formula & space group & system & functional & remark & result \\
\hline
ordered Ba0.5Sr0.25Ca0.25TiO3 & I4/mmm & +1% biaxial strain in the (110) plane & rigid-ion Morse (force field) & - & E(ε) − E(0) 1.648 meV per atom; mean in-plane normal stress in the tension-positive convention 2.159 GPa \\
MoV3O8 & C2/m & -1.5% biaxial strain in the (001) plane & GGA-PBEsol & doubtful & V/N 9.8 Å^3/atom \\
Fe4HgPb & P-6m2 & - & LDA & doubtful & total magnetic moment per atom 1.64 μ_B/atom \\
CsFeGeO4 & P63 & - & r²SCAN & - & maximum local spin moment 4.030 μB \\
MoReSSe3 & P3m1 & at 4 GPa & PBE+D3(BJ) & - & (V − V0)/V0 -6.232 % \\
ordered W0.25Mo0.75S1.5Se0.5 & Cm & - & PBE+D3(BJ) & - & harmonic mean of the directional hole effective masses 0.774 m_e \\
Ga2AsBr & R3m & -1% biaxial strain in the (0001) plane & PBE0@PBE & doubtful: the step to a band edge, which was taken from another method's bands, may not hold here & theoretical band gap 2.36 eV \\
ordered Cd0.25Zn0.75S0.5Se0.5 & Cmm2 & +2.4% biaxial strain in the (100) plane & LAK & - & theoretical band gap 1.81 eV \\
ordered W0.75Mo0.25O3 & P4/mmm & - & LDA & - & Hill shear modulus 130.2 GPa; Young's modulus E in the Hill approximation 333.5 GPa; c11 659.0 GPa; c12 50.74 GPa; c13 49.01 GPa \\
CsAu3Se2 & P-3m1 & - & GGA-PBE & - & ΔEf -0.49 eV per atom \\
AgAuO2 & P-3m1 & - & PBEsol+D3 & - & density of states N(E) averaged over approximately EF ± 0.2 eV 0.593 states/eV per atom; average electron speed at the Fermi level 2.693 10⁵ m/s \\
ordered Cd0.25Hg0.25Zn0.5S & P3m1 & +2.4% biaxial strain in the (0001) plane & PBEsol0 & - & theoretical smallest direct gap 2.168 eV \\